DFT results

Formula, Space group, Method, "Unscreened free-carrier plasma energy (r2SCAN meta-GGA, any SOC correction included) [eV]"
HfW₄Zr, #216, "the bands' velocities (r2SCAN, with PBEsol's spin-orbit correction)", 4.52
HfMoSi, #62, "the bands' velocities (r2SCAN, with PBEsol's spin-orbit correction)", 2.86
Rh₂SnY₂, #15, "the bands' velocities (r2SCAN, with PBEsol's spin-orbit correction)", 2.86
GaRhTa, #189, "the bands' velocities (r2SCAN, with PBEsol's spin-orbit correction)", 3.07
Sc5Sb4Te, Immm, "the bands' velocities (r2SCAN, with PBEsol's spin-orbit correction)", 2.99
Sb₃Y₃Zr₂, #193, "the bands' velocities (r2SCAN, with PBEsol's spin-orbit correction)", 3.01
Au₄In₆Rb, #187, "the bands' velocities (r2SCAN, with PBEsol's spin-orbit correction)", 4.92
BiSc₂Te, #57, "the bands' velocities (r2SCAN, with PBEsol's spin-orbit correction)", 2.95